DFT results

When Tm₂O₂S (011̄1) deposited on Si₂N₂O (110) is calculated with r2SCAN+rVV10, the W_sep is 1.67 J/m^2, the shortest interatomic distance across the interface is 1.65 angstrom and the interface dipole Δ is -1.71 eV.
When Mg₀.₇₅Hg₀.₂₅Se/CdTe₀.₅₆₂₅S₀.₄₃₇₅, strained to ZnTe (001) is calculated with HSE06 + spin-orbit coupling, the barrier height for electrons going from Mg0.75Hg0.25Se to CdTe0.5625S0.4375 is -0.085 eV, the barrier height for holes going from Mg0.75Hg0.25Se to CdTe0.5625S0.4375 is -0.827 eV, the theoretical band gap of Mg0.75Hg0.25Se is 2.112 eV and the theoretical band gap of CdTe0.5625S0.4375 is 1.200 eV.